Within RPBE, the vacancy–C complex (V_Al–C_i) in orthorhombic NiAl3 (Pnma) (vacancy on the 4c Al site) (remark: not checked against measurements) is found to have a defect formation energy relative to the lowest-energy C site at the Al-rich limit where a native defect becomes spontaneous of 1.51 eV, a defect formation energy relative to the lowest-energy C site at the Ni-rich limit where a native defect becomes spontaneous of 0.51 eV and a relative formation energy of C (most stable site = 0) at chemical potentials midway between the two limits of 0.80 eV.
Within r2SCAN meta-GGA, the vacancy–C complex (V_Al–C_i) in orthorhombic ReAl6 (Cmcm) (vacancy on the 8g Al site) (remark: not checked against measurements) is found to have a defect formation energy relative to the lowest-energy C site at the Al-rich limit where a native defect becomes spontaneous of 2.87 eV, a defect formation energy relative to the lowest-energy C site at the Re-rich limit where a native defect becomes spontaneous of 1.46 eV and a relative formation energy of C (most stable site = 0) at chemical potentials midway between the two limits of 1.69 eV.
Within r2SCAN meta-GGA, interstitial C next to a vacancy of Au in Au (Fm-3m) (remark: not checked against measurements) is found to have a formation energy above that of the most favorable C site of 0.28 eV.
Within DFT (PBEsol), C at a vacancy of Al near Al on Zr's site in Zr4Al3 (P6/mmm) (replacing one 2d Zr atom) (remark: not checked against measurements) is found to have a defect formation energy relative to the lowest-energy C site at the Zr-rich limit where a native defect becomes spontaneous of 3.04 eV, a defect formation energy relative to the lowest-energy C site at the Al-rich limit where a native defect becomes spontaneous of 1.85 eV and a relative formation energy of C (most stable site = 0) at chemical potentials midway between the two limits of 2.44 eV.